First-principles data

Calculations on the 197Au Mössbauer spectrum of Sr2Pd3AuGe4 (P-4m2) with DFT-r2SCAN yield a quadrupole splitting (Au) of 0.77 mm/s, a field gradient Vzz (Au) of 7.27 ×10²¹ V/m² and a field gradient's asymmetry (Au) of 0.00.

Calculations on the 197Au Mössbauer spectrum of AuGeF6 (P-1) with r2SCAN+rVV10 yield a quadrupole splitting (Au) of -2.98 mm/s, a field gradient Vzz (Au) of -27.9 ×10²¹ V/m² and a field gradient's asymmetry (Au) of 0.20.

Calculations on La2Au2Si3 (Cmcm) with DFT-r2SCAN yield a field gradient Vzz (Au) of 10.2 ×10²¹ V/m², a field gradient's asymmetry (Au) of 1, a quadrupole coupling size (Au) of 135 MHz and a highest NQR line (Au) of 77.6 MHz.

Calculations on electron carriers in Na2Ga2GeS6 (Fdd2) with r2SCAN with spin–orbit coupling yield a highest power factor over relaxation time (300 K) of 7.3 ×10¹⁰ W/(m K² s), a highest power factor over relaxation time (600 K) of 9.0 ×10¹⁰ W/(m K² s) and a highest power factor over relaxation time (900 K) of 8.9 ×10¹⁰ W/(m K² s).

Calculations on the neutral germanium vacancy (V_Ge) in SrGaGe (P6_3/mmc) (at the Ge-rich extreme) with DFT-r2SCAN (remark: ends as Ga on Ge's site, 4.9 Å from a vacancy of Ga) yield a defect formation energy of 0.57 eV.

With DFT-r2SCAN, we obtain for La2Ir3Al (R-3m) a quadrupole coupling size (Ir) of 642 MHz and a highest NQR line (Ir) of 337 MHz.

Calculations on EuRhF6 (P-1) with r2SCAN shifted to the HSE06 gap yield an efficiency of an ideal solar cell 0.5 μm thick by direct absorption of 13.4 %.

With r2SCAN with spin–orbit coupling, we obtain for Co3Ni2Rh (Fddd) a magnetic anisotropy constant of 0.022 MJ/m³ and a magnetic anisotropy energy of 0.0019 meV per magnetic atom.

Calculations on the 193Ir Mössbauer spectrum of Sc3Ir2CuAl3 (P-62m) with DFT-r2SCAN yield a quadrupole splitting (Ir) of 4.57 mm/s, a field gradient Vzz (Ir) of 29.7 ×10²¹ V/m² and a field gradient's asymmetry (Ir) of 0.00.

With r2SCAN+U, we obtain for Fe2(SO4)3 (R-3) (at 300 K) a lattice thermal conductivity within one 100 nm grain (a) of 1.6 W/(m K), a lattice thermal conductivity within one 100 nm grain (b) of 1.6 W/(m K) and a lattice thermal conductivity within one 100 nm grain (c) of 1.6 W/(m K).

With DFT-r2SCAN, we obtain for the 197Au Mössbauer spectrum of La5AuZn4 (P4/mmm) a quadrupole splitting (Au) of -0.63 mm/s, a field gradient Vzz (Au) of -5.94 ×10²¹ V/m² and a field gradient's asymmetry (Au) of 0.00.

Calculations on Mg2IrSn2 (C2/m) with DFT-r2SCAN yield a field gradient Vzz (Ir) of -11.9 ×10²¹ V/m², a field gradient's asymmetry (Ir) of 0.59, a quadrupole coupling size (Ir) of 234 MHz and a highest NQR line (Ir) of 124 MHz.